Compound	Symmetry	Case	Functional	Remark	Result
Ru(0001) with a quarter monolayer of atomic oxygen adsorbed at hcp hollows in a (2×2) arrangement	-	C atom (bonded to 3 H and Si) of intact adsorbed SiMeCl3, coverage 0.99 per nm²	PBEsol ΔSCF on r²SCAN+rVV10 geometries	not checked against measurements; at best metastable, as a reacted form is lower	core-level C 1s binding-energy shift (relative to C bonded to 3 H and Si in gaseous SiMeCl3, after adding the adsorbate-free surface's work function) -0.95 eV
aminated m-HfO₂(001) with 3.8 bridging NH₂/nm² and 3.8 bridging OH/nm²	-	C atom (bonded to H and 2 C) of intact adsorbed acetylacetone (enol), coverage 0.95 per nm²	r²SCAN ΔSCF on r²SCAN+rVV10 geometries	not checked against measurements; the surface is metastable, as it has a lower form; at best metastable, as a reacted form is lower	ΔBE(C 1s) vs. C bonded to H and 2 C in Hacac(g) -0.26 eV; initial-state part of the C 1s shift (relative to C bonded to H and 2 C in gaseous Hacac) 0.82 eV; final-state (screening) part of the C 1s shift (relative to C bonded to H and 2 C in gaseous Hacac) -1.08 eV
cubic indium(III) phosphide	F4̄3m, cubic	C–H defect pair (C_P–Hᵢ), charge 0, atom: C with 1 H at 1.11 Å and 3 In at 2.22 Å, part of the defect	r²SCAN ΔSCF	such values missed their lab check; one k-point can split like atoms by about 0.3 eV	C 1s binding energy minus that of carbon substituting for phosphorus in charge state -1 0.43 eV; initial-state component of the C 1s XPS chemical shift, referenced to carbon substituting for phosphorus in the -1 charge state 0.12 eV; core-hole screening contribution to the C 1s binding-energy shift with respect to substitutional C_P with charge -1 0.31 eV
clean amorphous InGaZnO₄	-	C atom (bonded to H and 2 C; one of 5 alike) of intact adsorbed aniline, coverage 0.86 per nm²	r²SCAN ΔSCF on r²SCAN+rVV10 geometries	not checked against measurements; one small patch, and a learned potential made the glass	C 1s core-level shift (CLS) vs. C bonded to H and 2 C in gas-phase aniline, averaged over 5 such atoms 0.91 eV; initial-state part of the C 1s shift (relative to C bonded to H and 2 C in gaseous aniline, a mean over 5 such atoms) 1.98 eV; final-state (screening) part of the C 1s shift (relative to C bonded to H and 2 C in gaseous aniline, a mean over 5 such atoms) -1.07 eV
hydroxylated α-Al2O3(0001), with 15.3 bridging OH per nm²	-	C atom (in C4H10Ga; bonded to 2 H, C and Ga; one of 2 alike) of the adsorbed product of the step O-H* + GaEt3 → O-GaEt2* + C2H6, coverage 0.73 per nm²	PBEsol ΔSCF on r²SCAN+rVV10 geometries	not checked against measurements; the product may have lower forms	C 1s CLS relative to C bonded to 2 H, C and Ga in gas-phase TEGa -1.34 eV
adsorbate-free Rh(111)	-	C atom (in C2H6Al; bonded to 3 H and Al, and to Rh of the surface) of the adsorbed product of the step AlMe3 → AlMe2* + Me*, coverage 1.01 per nm²	RPBE ΔSCF on r²SCAN+rVV10 geometries	not checked against measurements; the product may have lower forms	vacuum-referenced C 1s BE shift (adsorbate-free substrate's work function added) from the vapor-phase AlMe3 value for C with bonds to 3 H and Al -0.84 eV
hydroxylated anatase TiO₂(001) surface (4.7 terminal OH/nm²)	-	C atom (in C9H21O6Ti; bonded to 2 O and 2 C) of the adsorbed product of the step O-Ti(OiPr)3* + O3 → O-Ti(OiPr)2(OCMe2-OOOH)* (earlier: Ti(OiPr)4 binds at O-H and loses OiPr as iPrOH), coverage 0.78 per nm²	PBEsol ΔSCF on r²SCAN+rVV10 geometries	not checked against measurements; the real surface's full reconstruction is left out; the product may have lower forms	core-level C 1s binding-energy shift (relative to C bonded to H, O and 2 C in gaseous Ti(OiPr)4) 1.37 eV
bare Cu(111)	-	C atom (bonded to O and Co, and to Cu of the surface; one of 4 alike) of intact adsorbed Co2(CO)8, coverage 1.14 per nm²	PBEsol ΔSCF on r²SCAN+rVV10 geometries	not checked against measurements; at best metastable, as a reacted form is lower	core-level C 1s binding-energy shift (relative to C bonded to O and Co in gaseous Co2(CO)8, a mean over 6 such atoms, after adding the adsorbate-free surface's work function) -2.88 eV
α-cristobalite SiO2(101) with 2.4 OSiMe3 and 2.4 OH per nm²	-	C atom (in a molecule with no bond to the surface; bonded to 3 H and N; C-N 1.46 Å) of intact adsorbed Sn(NMe2)4, coverage 0.61 per nm²	r²SCAN ΔSCF on r²SCAN+rVV10 geometries	not checked against measurements; one of several forms of this termination; at best metastable, as a reacted form is lower	ΔBE(C 1s) relative to C bound to 3 H and N in TDMASn vapor -1.22 eV; initial-state component of the C 1s chemical shift with respect to C with one N and 3 H neighbours in tetrakis(dimethylamido)tin(IV) vapour -0.29 eV; final-state contribution to the C 1s core-level shift vs. C bonded to 3 H and N in gas-phase Sn(NMe2)4 -0.93 eV
Si(100)-(2×1), with one F on each dimer atom	-	C atom (bonded to 3 H and N; C-N 1.45 Å; one of 6 alike) of intact adsorbed Sn(NMe2)4, coverage 0.85 per nm²	PBEsol ΔSCF on r²SCAN+rVV10 geometries	not checked against measurements; at best metastable, as a reacted form is lower	ΔBE(C 1s) relative to C bound to 3 H and N in TDMASn vapor 0.88 eV
pristine AlN(101̄0)	-	C atom (bonded to 3 H and C; C-C 1.52 Å) of intact adsorbed SiH3(NiPr2), coverage 1.08 per nm²	HSE06 ΔSCF on r²SCAN+rVV10 geometries	not checked against measurements; at best metastable, as a reacted form is lower	C 1s binding energy shift relative to C bonded to 3 H and C in gas-phase SiH₃(NiPr₂) -0.21 eV
hydroxyl-covered monoclinic ZrO₂(1̄11) with a bridging OH density of 4.5 × 10¹⁴ cm⁻²	-	C atom (bonded to 3 H and C; one of 6 alike) of intact adsorbed SiH2(NHtBu)2, coverage 0.75 per nm²	r²SCAN ΔSCF on r²SCAN+rVV10 geometries	not checked against measurements; a bond of the surface opens	core-level C 1s binding-energy shift (relative to C bonded to 3 H and C in gaseous SiH2(NHtBu)2) -0.83 eV; initial-state part of the C 1s shift (relative to C bonded to 3 H and C in gaseous SiH2(NHtBu)2) 0.17 eV; final-state (screening) part of the C 1s shift (relative to C bonded to 3 H and C in gaseous SiH2(NHtBu)2) -1.00 eV
4H-carborundum	-	Ga–Ga defect pair (Ga_Si–Ga_Si), 4H polytype, charge 0, on the Si site with 4 C at 1.89 to 1.90 Å, atom: C with 3 Si at 1.85 to 1.86 Å and 1 Ga at 1.98 Å, 2.0 Å from the defect	PBEsol ΔSCF on r²SCAN geometries	such values missed their lab check; the ground state's spin is unsure; less sure, as charge may have moved towards the hole	C 1s XPS chemical shift vs. the equivalent site in the defect-free crystal -0.46 eV; ΔEB(C 1s) relative to the perfect-crystal C site average -0.49 eV
p(2×2)-O/Ir(111) (0.25 ML, fcc hollow)	-	C atom (bonded to 3 H and Si) of intact adsorbed SiMeCl3, coverage 0.98 per nm²	PBEsol ΔSCF on r²SCAN+rVV10 geometries	not checked against measurements; at best metastable, as a reacted form is lower	core-level C 1s binding-energy shift (relative to C bonded to 3 H and Si in gaseous SiMeCl3, after adding the adsorbate-free surface's work function) -0.85 eV
adsorbate-free Co(0001)	-	C atom (in CH3; bonded to 3 H, and to 3 Co of the surface) of the adsorbed product of the step NMe2* → NMe* + CH3* (earlier: NMe2 is adsorbed alone), coverage 1.19 per nm²	RPBE ΔSCF on r²SCAN+rVV10 geometries	not checked against measurements; the product may have lower forms	core-level C 1s binding-energy shift (relative to C bonded to 3 H and N in gaseous HNMe2, after adding the adsorbate-free surface's work function) -2.66 eV
SiO₂ on the basal planes of 4H-SiC	-	C atom (bonded to 4 Si at 1.79 to 1.86 Å; 2.8 Å from the defect's centre; 1.6 Å into the 4H-SiC from the interface at the Si face (0001) of 4H-SiC) at interstitial H (charge 0; spin moment 1 μB; 1.2 Å into the amorphous SiO2 from the interface at the Si face (0001) of 4H-SiC) in a stack	HSE06 ΔSCF	atoms' shifts narrowly missed their lab check; one small model of the interface; the mean of any spin-split line	C 1s XPS peak shift toward higher binding energy relative to the mean line inside defect-free 4H-SiC -0.73 eV
β-Si₃N₄ (0001) facet functionalized with OH at 6.0/nm² and NH at 6.0/nm²	-	C atom (in C2H5Zn; bonded to 2 H, C and Zn) of the adsorbed product of the step O-H* + ZnEt2 → O-ZnEt* + C2H6, coverage 0.67 per nm²	HSE06 ΔSCF on r²SCAN+rVV10 geometries	not checked against measurements; the surface is metastable, as it has a lower form; the product may have lower forms	C 1s chemical shift relative to C bonded to 2 H, C and Zn in gas-phase Zn(C2H5)2 0.18 eV
gaseous 2,2,2-trifluoroethanol (CF3CH2OH)	-	C atom (bonded to 2 H, O and C), isolated molecule	CCSD(T) with a fixed core hole on r²SCAN+rVV10 geometries	-	shift in C 1s core ionisation energy relative to carbon attached to 4 H in CH₄ gas 2.73 eV
adsorbate-free Pt(111)	-	C atom (in C11H10Co2O5; bonded to 2 C and 2 Co) of the adsorbed product of the step CCTBA → CO* + C11H10Co2O5* (CCTBA dissociates at its Co-C bond), coverage 0.94 per nm²	RPBE ΔSCF on r²SCAN+rVV10 geometries	not checked against measurements; the program warned about the relaxation's electronic state; the product may have lower forms	core-level C 1s binding-energy shift (relative to C bonded to 2 C and 2 Co in gaseous CCTBA, after adding the adsorbate-free surface's work function) -1.33 eV
pristine GaN(101̄0)	-	C atom (in C4H13N2Si; bonded to 3 H and N; C-N 1.49 Å; one of 2 alike) of reacted SiH(NMe2)3 (split into C4H13N2Si (on Ga and N) and C2H6N (on Ga)), coverage 1.01 per nm²	PBEsol ΔSCF on r²SCAN+rVV10 geometries	not checked against measurements; other products may be lower	C 1s binding energy shift with respect to C bound to 3 H and one N in gaseous tris(dimethylamino)silane -0.13 eV
bare Si₀.₅Ge₀.₅(100) slab with surface dimers buckled in a p(2 × 2) pattern	-	C atom (in C4H10AlO; bonded to 3 H and Al) of reacted AlMe2(OiPr) (split into C4H10AlO (on Ge and Si) and CH3 (on Si)), coverage 0.82 per nm²	r²SCAN ΔSCF on r²SCAN+rVV10 geometries	not checked against measurements; one random arrangement of the alloy; other products may be lower	ΔEB(C 1s) relative to gaseous Me2AlOiPr (reference C bound to 3 H and Al) -0.71 eV; initial-state part of the C 1s shift (relative to C bonded to 3 H and Al in gaseous AlMe2(OiPr)) 1.32 eV; core-hole screening (final-state) term of the C 1s binding energy shift w.r.t. C with 3 H and one Al neighbors in gas-phase DMAI -2.03 eV
bare Ge(100), with buckled dimers (p(2×2))	-	C atom (bonded to 3 H and C; one of 2 alike) of intact adsorbed AlMe2(OiPr), coverage 0.78 per nm²	HSE06 ΔSCF on r²SCAN+rVV10 geometries	not checked against measurements	C 1s core-level shift with respect to C bound to 3 H and one C in gas-phase dimethylaluminum isopropoxide (DMAI) -0.87 eV
W(110)-(2×1) with 0.5 ML of O in threefold hollow sites	-	C atom (in C2H5Zn; bonded to 2 H, C and Zn) of the adsorbed product of the step ZnEt2 → ZnEt* + Et*, coverage 0.88 per nm²	PBEsol ΔSCF on r²SCAN+rVV10 geometries	not checked against measurements; the product may have lower forms	core-level C 1s binding-energy shift (relative to C bonded to 2 H, C and Zn in gaseous ZnEt2, after adding the adsorbate-free surface's work function) -1.14 eV
h-BN	P63/mmc	C on B's site next to C on N's site, at the measured lattice, charge 0, atom: C with 1 C at 1.37 Å and 2 N at 1.41 Å, part of the defect	PBEsol ΔSCF on r²SCAN geometries	such values missed their lab check	C 1s binding energy minus that of carbon substituting for nitrogen in charge state -1 6.77 eV